DFT results

r2SCAN+rVV10 run on R-3 YI3(0001) on P4/nmm TmOI(001) finished: work per unit area to separate the interface into two free surfaces = 0.195 J/m2, minimum distance across the interface d_min = 4.12 Å, interface dipole potential step ΔV = -0.0162 eV
r2SCAN+rVV10 run on Ir₂Si(010) [Pnma]/ruthenium(101̄0) [P6₃/mmc] junction finished: work per unit area to separate the interface into two free surfaces = 5.14 J/m2, minimum distance across the interface d_min = 2.25 Å, work function of the film minus that of the substrate = 0.269 eV
r2SCAN+rVV10 with HSE06 band edges run on copper(100) [Fm3̄m] contact on calcium tungstate (001) [I4₁/a] (remark: this method failed a lab check: a barrier's change between two metals on one substrate) finished: electron Schottky barrier = 0.699 eV, hole Schottky barrier = 4.88 eV
r2SCAN run on Ir₂Si/SiGe(110) stack finished: specific interfacial energy = -0.0330 J/m2
r2SCAN run on hafnium monosilicide/aluminum antimonide (001) stack finished: specific interfacial energy = 1.34 J/m2
r2SCAN run on Ga1 Ta1 (No. 65) finished: calculated band gap Eg = 0.0 eV
r2SCAN+rVV10 run on calcium(100) [Fm3̄m]/niobium(110) [Im3̄m] junction finished: work per unit area to separate the interface into two free surfaces = 1.81 J/m2, minimum distance across the interface d_min = 3.06 Å, work function of the film minus that of the substrate = -1.86 eV
r2SCAN+rVV10 run on magnesium iodide (0001) [P3̄m1]/bismuth selenide (0001) [R3̄m] junction finished: work per unit area to separate the interface into two free surfaces = 0.235 J/m2, minimum distance across the interface d_min = 4.00 Å, interface dipole potential step ΔV = -0.156 eV
r2SCAN+rVV10 run on Ag₂BaGeS₄(100) [I4̄2m]/beryllium telluride (111)A [F4̄3m] junction, coincidence cell 2 finished: work per unit area to separate the interface into two free surfaces = 0.928 J/m2, minimum distance across the interface d_min = 1.97 Å, interface dipole potential step ΔV = -0.759 eV
r2SCAN+rVV10 run on sodium(110)/N-ended ditantalum nitride (0001) (ε-Fe2N type) stack finished: reversible work per unit area to separate the interface into two free surfaces = 1.36 J/m2, Wad (capped at 2γ_metal) = 0.526 J/m2, θc = 0 degrees, interlayer distance at the interface = 1.78 Å
r2SCAN+rVV10 run on scandium arsenide (100) [Fm3̄m]/gallium phosphide (100) [F4̄3m] junction (remark: this method failed a lab check: work of separation) finished: work per unit area to separate the interface into two free surfaces = 1.40 J/m2
r2SCAN+rVV10 run on cobalt monoboride (210) [Pnma]/NbAu₂(112̄0) [P6/mmm] junction finished: work per unit area to separate the interface into two free surfaces = 3.96 J/m2, minimum distance across the interface d_min = 2.15 Å, work function of the film minus that of the substrate = 0.230 eV